We ran rev-vdW-DF2//r2SCAN+rVV10 on the reaction MoO2Cl2 → MoO2Cl* + Cl* on amorphous HfO2 with 6.7 OH per nm² (1.19 nm² cell) (remark: not checked against measurements; one patch of a glass that a learned potential made; other bonds change too) and found that its reaction energy from the separated reactants to the adsorbed products is -1.47 eV.

We ran PBEsol ΔSCF on r2SCAN+rVV10 geometries on a surface Al atom (bonded to 6 Ru and Al, and to N and Si of the adsorbate; 0.2 Å above the adsorbate-free surface's top heavy atom) beside reacted SiH3(NEt2) (split into C4H11NSi (on Al and Ru) and 2 × H (on Ru)) on bare (110) face of RuAl (coverage 1.00 per nm²) (remark: its lab check passed, but had no case like this; its calibration, in a metal, may not carry over; other products may be lower) and found that its BE(Al 2p3/2) relative to the Fermi edge with single-line experimental calibration is 72.30 eV.

When LuRh2 Laves phase (r2SCAN structure) is calculated with HSE06 + Boltzmann transport with a constant mean free path (remark: the same calculation in r2SCAN missed its lab check), the ordinary low-field Hall coefficient R_H at 295 K (negative for electrons) is 1.12 ×10⁻¹⁰ m³/C.

We ran transition-state theory on optB88-vdW//r2SCAN+rVV10 on the reaction O-[C3H9Si]* + MoO2Cl2 → O-MoOCl2(O[C3H9Si])* at a full inhibitor layer of hexamethyldisilazane (bound by SiMe3(NHSiMe3) + H* → SiC3H9* + SiC3H11N; 2.7 per nm²) on a-Al2O3 with an OH site density of 7.2 sites/nm² (1.11 nm² cell, gas at 10 Pa) (remark: not checked against measurements; one patch of a glass that a learned potential made; the product can fall back, so it assumes a further step that takes 1 s; the slab has a lower form; with estimated vibrations) and found that its log10 of the net rate per site in s⁻¹ at 250 °C, ignoring competing reactions is -9.4, its log10 of the net rate per site in s⁻¹ at 400 °C, ignoring competing reactions is -10.2 and its log10 of the net rate per site in s⁻¹ at 550 °C, ignoring competing reactions is -10.7.

We ran PBEsol on an interstitial Mn atom in diamond cubic silicon (in the lowest form on its migration path) (remark: the same calculation in r2SCAN missed its lab check) and found that its V_rel (q = +1, E_F = VBM) is 2.9 Å³ and its defect relaxation volume in charge state +1 at E_F = E_CBM is -0.1 Å³.

When the reaction O-SiMe3* + H2O2 → O-SiMe2(OMe)* + H2O (oxidant's insertion; following O-H* + SiMe3(NMe2) → O-SiMe3* + HNMe2; the grafted Si is bonded to one O of the surface) on α-cristobalite SiO2(101) with 4.9 single silanols per nm² (1.63 nm² cell) is calculated with r2SCAN+rVV10, the lower bound on the TS imaginary frequency is 358 1/cm.

We ran r2SCAN+rVV10 on a 5-atom Co cluster on bare β-Si3N4(0001) (lowest heaped or upright form) (remark: an atom lies within the surface; the surface is metastable, as it has a lower form) and found that its d_min(Co-Co) in the cluster is 2.37 Å, its d_min(N_surf) is 1.93 Å, its cluster charge by Bader (QTAIM) partitioning is 2.34 e, its m_s of the cluster (Hirshfeld, net) is 6.5 μB and its adhesion energy of the cluster to the support, without cluster relaxation energy (positive = attractive) is 14.20 eV.

When SiCl3_ad → SiCl2_ad + Cl_ad on IrSi (011) (Si-terminated, axes b < a < c) is calculated with rev-vdW-DF2 (remark: not checked against measurements), the Δ_rE for separately adsorbed species is -0.67 eV.

We ran PBEsol at r2SCAN's lattice on an interstitial C atom in beta-gallium oxide (charge +2, C1 symmetry, local vibrational mode: the highest of 3, mainly a stretch of O-C) (remark: its lab check passed, but had no case like this) and found that its harmonic wavenumber ν̃ is 1461 1/cm.

We ran transition-state theory on r2SCAN+rVV10 on one He atom on free-standing monolayer h-BN with a four-atom hole (one N and its three neighbours) whose 6 rim atoms are replaced by O (remark: not checked against measurements; rough, by a factor of ten or more; no tunnelling) and found that its log10 of the permeation rate per pore in s⁻¹ from the gas at 1 bar and 25 °C is 5.5, its log₁₀ of the preexponential factor A in s⁻¹ for crossing the membrane, per opening, from gas at 25 °C and 1 bar is 7.0, its log10 of the permeation rate per pore in s⁻¹ from the gas at 1 bar and 400 °C is 6.5 and its log₁₀ of the preexponential factor A in s⁻¹ for crossing the membrane, per opening, from gas at 400 °C and 1 bar is 7.2.

When polar o-Hf0.5Zr0.5O2 with 6.25% of the cations replaced by Sc and 1.56% of the O sites left vacant as compensation ((001) film at +3% biaxial strain, one quasi-random Hf15Zr15Sc2O63 cell, uniform polarization reversal with the polar and spacer layers swapping roles) is calculated with LDA (remark: the same calculation in r2SCAN+rVV10 missed its lab check; probably an upper bound; real films switch at far lower fields), the intrinsic E_c from the steepest slope of the path (forward) is 33.2 MV/cm and the intrinsic coercive field for backward switching, from the steepest slope of the energy path is 30.1 MV/cm.

When an extra Al atom in amorphous Zr2Al2O7 (charge +3, Fermi level at mid-gap, mean over cells' lowest sites) is calculated with DD-PBE0 on r2SCAN geometries (remark: not checked against measurements; a learned potential made the glass), the E_sol vs. isolated Al atom is -7.49 eV.